BaC2O4·2H2O (space group P21/c); r2SCAN+rVV10; electron effective mass for density of states calculations 6.4 m₀; effective density of states in the conduction band at 300 K 4e+20 cm⁻³; energy difference between the first and second conduction bands 0.00 eV; effective mass (holes) 10 m₀; hole density-of-states effective mass 11 m₀; effective valence band density of states (300 K) 9.2e+20 cm⁻³
β-MnB4O7; r2SCAN+U; electron effective mass for density of states calculations 21 m₀; effective density of states in the conduction band at 300 K 2.5e+21 cm⁻³; energy separation to the next conduction band of the same spin 0.00 eV; effective mass (holes) 34 m₀; hole density-of-states effective mass 17 m₀; effective valence band density of states (300 K) 1.7e+21 cm⁻³